PBEsol run on orthorhombic MgAl3 (Cmmm), Si_Al (next to 8 Al and 4 Mg), on 1 of 24 sublattice sites finished: cell length a = 5.841 Å, b lattice parameter = 8.158 Å, c = 2.920 Å, ⟨d⟩ from the doped site to its 12 NNs = 2.894 Å, relative variation of the volume per atom = -0.657 %